First-principles data

We ran r2SCAN+rVV10 on tetragonal (P42/nmc) ZrO2 with Ti on 6.25% of the cation sites (clamped to the polar phase's (001) plane at +1% biaxial strain, in its own lowest orientation, one quasi-random Zr30Ti2O64 cell) (remark: this method missed its lab check; the tetragonal cell is distorted, and is tetragonal only on average) and found that its total energy relative to the ferroelectric orthorhombic (Pca2_1) film is 19.2 meV per formula unit.
We ran HSE06 on r2SCAN+rVV10 geometries on tetragonal P42/nmc HfO2 with Mg substituting 3.12% of the cation sites and charge-compensating vacancies on 1.56% of the O sites (Hf31MgO63 SQS supercell, one configuration, matched to the polar phase's (111) plane at -3% biaxial strain, own lowest-energy orientation) (remark: the same calculation in r2SCAN+rVV10 missed its lab check; the tetragonal cell is distorted, and is tetragonal only on average) and found that its total energy relative to the ferroelectric orthorhombic (Pca2_1) film is -41.9 meV per formula unit.
We ran DFT-r2SCAN on tetragonal P42/nmc Hf0.5Zr0.5O2 with Gd substituting 6.25% of the cation sites and charge-compensating vacancies on 1.56% of the O sites (Hf15Zr15Gd2O63 SQS supercell, one configuration, matched to the polar phase's (111) plane at 0% biaxial strain, own lowest-energy orientation) (remark: the same calculation in r2SCAN+rVV10 missed its lab check; the tetragonal cell is distorted, and is tetragonal only on average) and found that its total energy relative to the ferroelectric orthorhombic (Pca2_1) film is 19.7 meV per formula unit.
We ran r2SCAN+rVV10 on the antipolar o-phase of HfO2 with space group P 2_1/b 2_1/c 2_1/a (Pbca) (ε_xx = ε_yy = +2% referred to the polar phase's (011) plane, this phase's own lowest-energy orientation) (remark: not checked against measurements) and found that its total energy relative to the ferroelectric orthorhombic (Pca2_1) film is -7.0 meV per formula unit.
We ran DFT-PBEsol on aluminum-doped Hf0.5Zr0.5O2, antipolar orthorhombic phase (Pbca), 6.25% of cation sites doped, 1.56% of oxygen sites vacant as compensation (Hf15Zr15Al2O63 SQS supercell, one configuration, matched to the polar phase's (001) plane at -2% biaxial strain, own lowest-energy orientation) (remark: not checked against measurements) and found that its total energy relative to the ferroelectric orthorhombic (Pca2_1) film is -24.4 meV per formula unit.
When Ba-doped m-HfO2 (P21/c), 3.12 cat% Ba, with 1.56% compensating O vacancies (Hf31BaO63 SQS supercell, one configuration, matched to the polar phase's (001) plane at +2% biaxial strain, own lowest-energy orientation) is calculated with DFT-PBEsol (remark: not checked against measurements), the total energy relative to the ferroelectric orthorhombic (Pca2_1) film is -69.7 meV per formula unit.
We ran DFT (LDA) on tetragonal Hf0.5Zr0.5O2:Ti (P42/nmc, Ti at 6.25% of cations) (Hf15Zr15Ti2O64 SQS supercell, one configuration, matched to the polar phase's (111) plane at -2% biaxial strain, own lowest-energy orientation) (remark: the same calculation in r2SCAN+rVV10 missed its lab check; the tetragonal cell is distorted, and is tetragonal only on average) and found that its total energy relative to the ferroelectric orthorhombic (Pca2_1) film is 3.9 meV per formula unit.
We ran DFT (LDA) on tetragonal P42/nmc ZrO2 with Gd substituting 6.25% of the cation sites and charge-compensating vacancies on 1.56% of the O sites (Zr30Gd2O63 SQS supercell, one configuration, matched to the polar phase's (001) plane at +1% biaxial strain, own lowest-energy orientation) (remark: the same calculation in r2SCAN+rVV10 missed its lab check) and found that its total energy relative to the ferroelectric orthorhombic (Pca2_1) film is 6.2 meV per formula unit.
We ran DFT (LDA) on the P21/c monoclinic phase of Hf0.5Zr0.5O2 with Ge dopants occupying 6.25% of cation sites (Hf15Zr15Ge2O64 SQS supercell, one configuration, matched to the polar phase's (111) plane at +2% biaxial strain, own lowest-energy orientation) (remark: not checked against measurements) and found that its total energy relative to the ferroelectric orthorhombic (Pca2_1) film is -4.3 meV per formula unit.
When P21/c ZrO2 (ε_xx = ε_yy = +2% referred to the polar phase's (111) plane, this phase's own lowest-energy orientation) is calculated with HSE06 on r2SCAN+rVV10 geometries (remark: not checked against measurements), the total energy relative to the ferroelectric orthorhombic (Pca2_1) film is -16.4 meV per formula unit.
When polar orthorhombic (Pca21) ZrO2 with Y on 6.25% of the cation sites and compensating vacancies on 1.56% of the O sites (clamped to the polar phase's (001) plane at +1% biaxial strain, in its own lowest orientation, one quasi-random Zr30Y2O63 cell) is calculated with DFT-r2SCAN (remark: not checked against measurements), the total energy relative to the ferroelectric orthorhombic (Pca2_1) film is -5.2 meV per formula unit.
We ran DFT-PBEsol on tetragonal P42/nmc ZrO2 with Ba substituting 3.12% of the cation sites and charge-compensating vacancies on 1.56% of the O sites (Zr31BaO63 SQS supercell, one configuration, matched to the polar phase's (001) plane at -2% biaxial strain, own lowest-energy orientation) (remark: the same calculation in r2SCAN+rVV10 missed its lab check) and found that its total energy relative to the ferroelectric orthorhombic (Pca2_1) film is 22.8 meV per formula unit.
We ran r2SCAN+rVV10 on the polar Pca2₁ phase of Hf0.5Zr0.5O2 with 6.25 cat.% Sc and compensating vacancies on 1.56% of O sites (Hf15Zr15Sc2O63 SQS supercell, one configuration, matched to the polar phase's (001) plane at -1% biaxial strain, own lowest-energy orientation) (remark: not checked against measurements) and found that its total energy relative to the ferroelectric orthorhombic (Pca2_1) film is 0.0 meV per formula unit.
We ran DFT-r2SCAN on the P21/c monoclinic phase of HfO2 with Ce dopants occupying 6.25% of cation sites (Hf30Ce2O64 SQS supercell, one configuration, matched to the polar phase's (111) plane at -2% biaxial strain, own lowest-energy orientation) (remark: not checked against measurements; the monoclinic phase is strongly distorted) and found that its total energy relative to the ferroelectric orthorhombic (Pca2_1) film is -1.2 meV per formula unit.
When Ce:Hf0.5Zr0.5O2 in the antipolar Pbca phase, 6.25 cation% Ce (Hf15Zr15Ce2O64 SQS supercell, one configuration, matched to the polar phase's (111) plane at +3% biaxial strain, own lowest-energy orientation) is calculated with DFT-r2SCAN (remark: not checked against measurements), the total energy relative to the ferroelectric orthorhombic (Pca2_1) film is 5.2 meV per formula unit.
When tetragonal (P42/nmc) Hf0.5Zr0.5O2 with Ca on 3.12% of the cation sites and compensating vacancies on 1.56% of the O sites (clamped to the polar phase's (111) plane at +1% biaxial strain, in its own lowest orientation, one quasi-random Zr16Hf15CaO63 cell) is calculated with r2SCAN+rVV10 (remark: this method missed its lab check), the total energy relative to the ferroelectric orthorhombic (Pca2_1) film is 31.0 meV per formula unit.
We ran DFT-r2SCAN on strontium-doped ZrO2, antipolar orthorhombic phase (Pbca), 3.12% of cation sites doped, 1.56% of oxygen sites vacant as compensation (Zr31SrO63 SQS supercell, one configuration, matched to the polar phase's (001) plane at +1% biaxial strain, own lowest-energy orientation) (remark: not checked against measurements) and found that its total energy relative to the ferroelectric orthorhombic (Pca2_1) film is -13.4 meV per formula unit.
We ran r2SCAN+rVV10 on the polar Pca2₁ phase of ZrO2 with 6.25 cat.% Sc and compensating vacancies on 1.56% of O sites (Zr30Sc2O63 SQS supercell, one configuration, matched to the polar phase's (001) plane at +1% biaxial strain, own lowest-energy orientation) (remark: not checked against measurements) and found that its total energy relative to the ferroelectric orthorhombic (Pca2_1) film is -5.3 meV per formula unit.
We ran DFT-r2SCAN on Mg-doped m-ZrO2 (P21/c), 3.12 cat% Mg, with 1.56% compensating O vacancies (Zr31MgO63 SQS supercell, one configuration, matched to the polar phase's (001) plane at -3% biaxial strain, own lowest-energy orientation) (remark: not checked against measurements) and found that its total energy relative to the ferroelectric orthorhombic (Pca2_1) film is -38.2 meV per formula unit.
We ran DFT (LDA) on Ti:HfO2 in the antipolar Pbca phase, 6.25 cation% Ti (Hf30Ti2O64 SQS supercell, one configuration, matched to the polar phase's (001) plane at -3% biaxial strain, own lowest-energy orientation) (remark: not checked against measurements) and found that its total energy relative to the ferroelectric orthorhombic (Pca2_1) film is -94.1 meV per formula unit.
We ran r2SCAN+rVV10 on tetragonal P42/nmc Hf0.5Zr0.5O2 with Y substituting 6.25% of the cation sites and charge-compensating vacancies on 1.56% of the O sites (Hf15Zr15Y2O63 SQS supercell, one configuration, matched to the polar phase's (111) plane at -3% biaxial strain, own lowest-energy orientation) (remark: this method missed its lab check; the tetragonal cell is distorted, and is tetragonal only on average) and found that its total energy relative to the ferroelectric orthorhombic (Pca2_1) film is -41.8 meV per formula unit.
When tetragonal (P42/nmc) ZrO2 with Ce on 6.25% of the cation sites (clamped to the polar phase's (111) plane at -3% biaxial strain, in its own lowest orientation, one quasi-random Zr30Ce2O64 cell) is calculated with DFT-PBEsol (remark: the same calculation in r2SCAN+rVV10 missed its lab check; the tetragonal cell is distorted, and is tetragonal only on average), the total energy relative to the ferroelectric orthorhombic (Pca2_1) film is -43.1 meV per formula unit.
When Mg-doped m-Hf0.5Zr0.5O2 (P21/c), 3.12 cat% Mg, with 1.56% compensating O vacancies (Zr16Hf15MgO63 SQS supercell, one configuration, matched to the polar phase's (001) plane at +2% biaxial strain, own lowest-energy orientation) is calculated with HSE06 on r2SCAN+rVV10 geometries (remark: not checked against measurements), the total energy relative to the ferroelectric orthorhombic (Pca2_1) film is -94.7 meV per formula unit.
We ran DFT (LDA) on Pca2₁ HfO2 with 6.25% Si on the cation sites (Hf30Si2O64 SQS supercell, one configuration, matched to the polar phase's (001) plane at -2% biaxial strain, own lowest-energy orientation) (remark: not checked against measurements) and found that its total energy relative to the ferroelectric orthorhombic (Pca2_1) film is 0.0 meV per formula unit.